First-principles data

According to DD-PBE0 on HSE06 geometries, the Fe_i defect in gallium nitride GaN (charge +2, spin 2, about Cs symmetry, nucleus: Ga with 4 N at 1.84 to 2.20 Å and 1 Fe at 2.31 Å, 2.31 Å from the atom with the most spin) has a quadrupole coupling eQVzz/h of ⁶⁹Ga of -56.6 MHz and a net spin on the atom (in its Voronoi cell) of -0.006 electrons.

According to DD-PBE0 on HSE06 geometries, the Na_Ga defect in beta-Ga2O3 (charge -1, spin 1/2, on the Ga site with 6 O at a mean 2.00 Å, about C1 symmetry, nucleus: Ga with 6 O at 1.94 to 2.07 Å, 4.45 Å from the atom with the most spin) has a quadrupole coupling eQVzz/h of ⁶⁹Ga of 12.3 MHz and a net spin on the atom (in its Voronoi cell) of 0.001 electrons.

According to r2SCAN on HSE06 geometries, Li on Zn's site next to Si on Ga's site in InGaZnO4 [P2/m] (Ga and Zn ordered in rows, charge +1, spin 1/2, about C1 symmetry, nucleus: Ga with 4 O at 1.84 to 1.87 Å, 2.66 Å from the atom with the most spin) has a quadrupole coupling eQVzz/h of ⁶⁹Ga of 8.32 MHz and a net spin on the atom (in its Voronoi cell) of -0.004 electrons.